rhombohedral CsTl$_2$PBr$_6$ (#160); r2SCAN+rVV10 shifted to the HSE06 gap; direct optical absorption onset E$_{onset}$ at 1 μm⁻¹: 3.15 eV; calculated optical absorption onset relative to E$_g$: 0.26 eV; direct optical absorption onset E$_{onset}$ at 10 μm⁻¹: 3.18 eV; direct absorption coefficient at 589 nm: 0.00 per μm; η$_{max}$ of an ideal 0.5 μm thick solar cell (direct transitions only): 2.8 %
tetragonal BaY$_2$PtO$_5$ (#127); r2SCAN shifted to the HSE06 gap; direct optical absorption onset E$_{onset}$ at 1 μm⁻¹: 4.10 eV; calculated optical absorption onset relative to E$_g$: 0.05 eV; direct optical absorption onset E$_{onset}$ at 10 μm⁻¹: 4.37 eV; direct absorption coefficient at 589 nm: 0.00 per μm; η$_{max}$ of an ideal 0.5 μm thick solar cell (direct transitions only): 0.0 %
clinopyroxene CaNiGe$_2$O$_6$; r2SCAN+U shifted to the HSE06 gap; direct optical absorption onset E$_{onset}$ at 1 μm⁻¹: 4.95 eV; calculated optical absorption onset relative to E$_g$: 0.59 eV; direct optical absorption onset E$_{onset}$ at 10 μm⁻¹: 5.56 eV; direct absorption coefficient at 589 nm: 0.00 per μm; η$_{max}$ of an ideal 0.5 μm thick solar cell (direct transitions only): 0.0 %
trigonal CaRe$_2$O$_8$ (#164); r2SCAN+rVV10 shifted to the HSE06 gap; direct optical absorption onset E$_{onset}$ at 1 μm⁻¹: 5.52 eV; calculated optical absorption onset relative to E$_g$: 0.06 eV; direct optical absorption onset E$_{onset}$ at 10 μm⁻¹: 5.61 eV; direct absorption coefficient at 589 nm: 0.00 per μm; η$_{max}$ of an ideal 0.5 μm thick solar cell (direct transitions only): 0.0 %
triclinic C$_{12}$H$_{44}$N$_4$O$_{16}$P$_4$ (#2); r2SCAN+rVV10 shifted to the HSE06 gap; direct optical absorption onset E$_{onset}$ at 1 μm⁻¹: 8.08 eV; calculated optical absorption onset relative to E$_g$: 0.33 eV; direct optical absorption onset E$_{onset}$ at 10 μm⁻¹: 8.89 eV; direct absorption coefficient at 589 nm: 0.00 per μm; η$_{max}$ of an ideal 0.5 μm thick solar cell (direct transitions only): 0.0 %
CsRbTcF6 (P-31c); r2SCAN shifted to the HSE06 gap; direct optical absorption onset E$_{onset}$ at 1 μm⁻¹: 6.01 eV; calculated optical absorption onset relative to E$_g$: 1.50 eV; direct optical absorption onset E$_{onset}$ at 10 μm⁻¹: 7.69 eV; direct absorption coefficient at 589 nm: 0.00 per μm; η$_{max}$ of an ideal 0.5 μm thick solar cell (direct transitions only): 0.0 %
monoclinic Ba$_2$CaWO$_6$ (#12); r2SCAN shifted to the HSE06 gap; direct optical absorption onset E$_{onset}$ at 1 μm⁻¹: 4.73 eV; calculated optical absorption onset relative to E$_g$: 0.39 eV; direct optical absorption onset E$_{onset}$ at 10 μm⁻¹: 4.88 eV; direct absorption coefficient at 589 nm: 0.00 per μm; η$_{max}$ of an ideal 0.5 μm thick solar cell (direct transitions only): 0.0 %
triclinic C$_{13}$H$_{16}$BF$_2$NO$_3$ (#1); r2SCAN+rVV10 shifted to the HSE06 gap; direct optical absorption onset E$_{onset}$ at 1 μm⁻¹: 3.18 eV; calculated optical absorption onset relative to E$_g$: 0.00 eV; direct optical absorption onset E$_{onset}$ at 10 μm⁻¹: 3.38 eV; direct absorption coefficient at 589 nm: 0.00 per μm; η$_{max}$ of an ideal 0.5 μm thick solar cell (direct transitions only): 2.9 %
rhombohedral CaNi$_2$(PO$_4$)$_2$ (#148); r2SCAN+U shifted to the HSE06 gap; direct optical absorption onset E$_{onset}$ at 1 μm⁻¹: 5.62 eV; calculated optical absorption onset relative to E$_g$: 0.00 eV; direct optical absorption onset E$_{onset}$ at 10 μm⁻¹: 5.71 eV; direct absorption coefficient at 589 nm: 0.00 per μm; η$_{max}$ of an ideal 0.5 μm thick solar cell (direct transitions only): 0.0 %
K3Pm2DyS6 (C2/m); r2SCAN+rVV10 shifted to the HSE06 gap (remark: 4f levels left out); direct optical absorption onset E$_{onset}$ at 1 μm⁻¹: 3.72 eV; calculated optical absorption onset relative to E$_g$: 0.56 eV; direct optical absorption onset E$_{onset}$ at 10 μm⁻¹: 3.82 eV; direct absorption coefficient at 589 nm: 0.00 per μm; η$_{max}$ of an ideal 0.5 μm thick solar cell (direct transitions only): 0.5 %
tetragonal K$_2$NiRhF$_6$ (#139); r2SCAN+U shifted to the HSE06 gap; direct optical absorption onset E$_{onset}$ at 1 μm⁻¹: 3.14 eV; calculated optical absorption onset relative to E$_g$: 0.25 eV; direct optical absorption onset E$_{onset}$ at 10 μm⁻¹: 5.03 eV; direct absorption coefficient at 589 nm: 0.00 per μm; η$_{max}$ of an ideal 0.5 μm thick solar cell (direct transitions only): 2.8 %
rhombohedral Ba$_6$Mn$_5$O$_{15}$ (#155); r2SCAN+U shifted to the HSE06 gap; direct optical absorption onset E$_{onset}$ at 1 μm⁻¹: 3.14 eV; calculated optical absorption onset relative to E$_g$: 0.37 eV; direct optical absorption onset E$_{onset}$ at 10 μm⁻¹: 3.96 eV; direct absorption coefficient at 589 nm: 0.00 per μm; η$_{max}$ of an ideal 0.5 μm thick solar cell (direct transitions only): 2.7 %
triclinic C$_{28}$H$_{24}$CoN$_{18}$ (#2); r2SCAN+rVV10 shifted to the HSE06 gap; direct optical absorption onset E$_{onset}$ at 1 μm⁻¹: 5.53 eV; calculated optical absorption onset relative to E$_g$: 1.21 eV; direct optical absorption onset E$_{onset}$ at 10 μm⁻¹: 5.56 eV; direct absorption coefficient at 589 nm: 0.00 per μm; η$_{max}$ of an ideal 0.5 μm thick solar cell (direct transitions only): 0.0 %
InBrF (C2/m); r2SCAN+rVV10 shifted to the HSE06 gap; direct optical absorption onset E$_{onset}$ at 1 μm⁻¹: 3.45 eV; calculated optical absorption onset relative to E$_g$: 0.20 eV; direct optical absorption onset E$_{onset}$ at 10 μm⁻¹: 3.74 eV; direct absorption coefficient at 589 nm: 0.00 per μm; η$_{max}$ of an ideal 0.5 μm thick solar cell (direct transitions only): 1.4 %
monoclinic KNd(SO$_4$)$_2$ (#14); r2SCAN shifted to the HSE06 gap (remark: 4f levels left out); direct optical absorption onset E$_{onset}$ at 1 μm⁻¹: 7.55 eV; calculated optical absorption onset relative to E$_g$: 0.05 eV; direct optical absorption onset E$_{onset}$ at 10 μm⁻¹: 7.95 eV; direct absorption coefficient at 589 nm: 0.00 per μm; η$_{max}$ of an ideal 0.5 μm thick solar cell (direct transitions only): 0.0 %
PrLaO2Br2 (P4mm, no. 99); r2SCAN+rVV10 shifted to the HSE06 gap (remark: 4f levels left out); direct optical absorption onset E$_{onset}$ at 1 μm⁻¹: 5.92 eV; calculated optical absorption onset relative to E$_g$: 0.59 eV; direct optical absorption onset E$_{onset}$ at 10 μm⁻¹: 6.31 eV; direct absorption coefficient at 589 nm: 0.00 per μm; η$_{max}$ of an ideal 0.5 μm thick solar cell (direct transitions only): 0.0 %
C16H28N2O4 (P-1); r2SCAN+rVV10 shifted to the HSE06 gap; direct optical absorption onset E$_{onset}$ at 1 μm⁻¹: 4.49 eV; calculated optical absorption onset relative to E$_g$: 0.00 eV; direct optical absorption onset E$_{onset}$ at 10 μm⁻¹: 4.50 eV; direct absorption coefficient at 589 nm: 0.00 per μm; η$_{max}$ of an ideal 0.5 μm thick solar cell (direct transitions only): 0.0 %
Bi3O4Br (Pnna); r2SCAN shifted to the HSE06 gap; direct optical absorption onset E$_{onset}$ at 1 μm⁻¹: 3.73 eV; calculated optical absorption onset relative to E$_g$: 0.15 eV; direct optical absorption onset E$_{onset}$ at 10 μm⁻¹: 4.41 eV; direct absorption coefficient at 589 nm: 0.00 per μm; η$_{max}$ of an ideal 0.5 μm thick solar cell (direct transitions only): 0.5 %
AgB2PO6 (C2/c); r2SCAN+rVV10 shifted to the HSE06 gap; direct optical absorption onset E$_{onset}$ at 1 μm⁻¹: 4.08 eV; calculated optical absorption onset relative to E$_g$: 0.27 eV; direct optical absorption onset E$_{onset}$ at 10 μm⁻¹: 6.64 eV; direct absorption coefficient at 589 nm: 0.00 per μm; η$_{max}$ of an ideal 0.5 μm thick solar cell (direct transitions only): 0.0 %
monoclinic UO$_2$(C$_2$O$_4$)·3H$_2$O (#14); r2SCAN+rVV10 shifted to the HSE06 gap; direct optical absorption onset E$_{onset}$ at 1 μm⁻¹: 4.44 eV; calculated optical absorption onset relative to E$_g$: 0.11 eV; direct optical absorption onset E$_{onset}$ at 10 μm⁻¹: 4.81 eV; direct absorption coefficient at 589 nm: 0.00 per μm; η$_{max}$ of an ideal 0.5 μm thick solar cell (direct transitions only): 0.0 %
monoclinic Li$_4$HI$_5$ (#8); r2SCAN+rVV10 shifted to the HSE06 gap; direct optical absorption onset E$_{onset}$ at 1 μm⁻¹: 4.13 eV; calculated optical absorption onset relative to E$_g$: 0.13 eV; direct optical absorption onset E$_{onset}$ at 10 μm⁻¹: 4.38 eV; direct absorption coefficient at 589 nm: 0.00 per μm; η$_{max}$ of an ideal 0.5 μm thick solar cell (direct transitions only): 0.0 %
triclinic C$_{24}$H$_{12}$Br$_2$O$_6$ (#2); r2SCAN+rVV10 shifted to the HSE06 gap; direct optical absorption onset E$_{onset}$ at 1 μm⁻¹: 4.57 eV; calculated optical absorption onset relative to E$_g$: 0.09 eV; direct optical absorption onset E$_{onset}$ at 10 μm⁻¹: 4.68 eV; direct absorption coefficient at 589 nm: 0.00 per μm; η$_{max}$ of an ideal 0.5 μm thick solar cell (direct transitions only): 0.0 %
monoclinic RbCeF$_5$ (#15); r2SCAN shifted to the HSE06 gap; direct optical absorption onset E$_{onset}$ at 1 μm⁻¹: 4.74 eV; calculated optical absorption onset relative to E$_g$: 0.01 eV; direct optical absorption onset E$_{onset}$ at 10 μm⁻¹: 4.86 eV; direct absorption coefficient at 589 nm: 0.00 per μm; η$_{max}$ of an ideal 0.5 μm thick solar cell (direct transitions only): 0.0 %
monoclinic Na$_3$Sm$_2$TmS$_6$ (#12); r2SCAN shifted to the HSE06 gap (remark: 4f levels left out); direct optical absorption onset E$_{onset}$ at 1 μm⁻¹: 3.89 eV; calculated optical absorption onset relative to E$_g$: 0.74 eV; direct optical absorption onset E$_{onset}$ at 10 μm⁻¹: 3.96 eV; direct absorption coefficient at 589 nm: 0.00 per μm; η$_{max}$ of an ideal 0.5 μm thick solar cell (direct transitions only): 0.2 %
C8H4O6U (C2/c); r2SCAN+rVV10 shifted to the HSE06 gap; direct optical absorption onset E$_{onset}$ at 1 μm⁻¹: 3.70 eV; calculated optical absorption onset relative to E$_g$: 0.26 eV; direct optical absorption onset E$_{onset}$ at 10 μm⁻¹: 3.97 eV; direct absorption coefficient at 589 nm: 0.00 per μm; η$_{max}$ of an ideal 0.5 μm thick solar cell (direct transitions only): 0.8 %
trigonal MnPaSbO$_6$ (#163); r2SCAN+U shifted to the HSE06 gap; direct optical absorption onset E$_{onset}$ at 1 μm⁻¹: 4.15 eV; calculated optical absorption onset relative to E$_g$: 0.18 eV; direct optical absorption onset E$_{onset}$ at 10 μm⁻¹: 4.76 eV; direct absorption coefficient at 589 nm: 0.00 per μm; η$_{max}$ of an ideal 0.5 μm thick solar cell (direct transitions only): 0.0 %
rhombohedral Sc$_6$SeO$_{12}$ (#148); r2SCAN shifted to the HSE06 gap; direct optical absorption onset E$_{onset}$ at 1 μm⁻¹: 4.56 eV; calculated optical absorption onset relative to E$_g$: 0.01 eV; direct optical absorption onset E$_{onset}$ at 10 μm⁻¹: 5.09 eV; direct absorption coefficient at 589 nm: 0.00 per μm; η$_{max}$ of an ideal 0.5 μm thick solar cell (direct transitions only): 0.0 %
C18H18Br2N2O2 (P-1); r2SCAN+rVV10 shifted to the HSE06 gap; direct optical absorption onset E$_{onset}$ at 1 μm⁻¹: 4.44 eV; calculated optical absorption onset relative to E$_g$: 0.02 eV; direct optical absorption onset E$_{onset}$ at 10 μm⁻¹: 4.62 eV; direct absorption coefficient at 589 nm: 0.00 per μm; η$_{max}$ of an ideal 0.5 μm thick solar cell (direct transitions only): 0.0 %
Li5CoF8 (Cmmm); r2SCAN+U shifted to the HSE06 gap; direct optical absorption onset E$_{onset}$ at 1 μm⁻¹: 5.53 eV; calculated optical absorption onset relative to E$_g$: 0.07 eV; direct optical absorption onset E$_{onset}$ at 10 μm⁻¹: 6.70 eV; direct absorption coefficient at 589 nm: 0.00 per μm; η$_{max}$ of an ideal 0.5 μm thick solar cell (direct transitions only): 0.0 %
orthorhombic CsCaInS$_3$ (#63); r2SCAN+rVV10 shifted to the HSE06 gap; direct optical absorption onset E$_{onset}$ at 1 μm⁻¹: 3.16 eV; calculated optical absorption onset relative to E$_g$: 0.09 eV; direct optical absorption onset E$_{onset}$ at 10 μm⁻¹: 4.62 eV; direct absorption coefficient at 589 nm: 0.00 per μm; η$_{max}$ of an ideal 0.5 μm thick solar cell (direct transitions only): 3.1 %
(NH4)2PaF7 (P21/c); r2SCAN shifted to the HSE06 gap with spin–orbit coupling; direct optical absorption onset E$_{onset}$ at 1 μm⁻¹: 5.98 eV; calculated optical absorption onset relative to E$_g$: 0.01 eV; direct optical absorption onset E$_{onset}$ at 10 μm⁻¹: 6.32 eV; direct absorption coefficient at 589 nm: 0.00 per μm; η$_{max}$ of an ideal 0.5 μm thick solar cell (direct transitions only): 0.0 %
Mg2Ni2Ta2O9 (P-3c1); r2SCAN+U shifted to the HSE06 gap; direct optical absorption onset E$_{onset}$ at 1 μm⁻¹: 5.10 eV; calculated optical absorption onset relative to E$_g$: 0.01 eV; direct optical absorption onset E$_{onset}$ at 10 μm⁻¹: 5.47 eV; direct absorption coefficient at 589 nm: 0.00 per μm; η$_{max}$ of an ideal 0.5 μm thick solar cell (direct transitions only): 0.0 %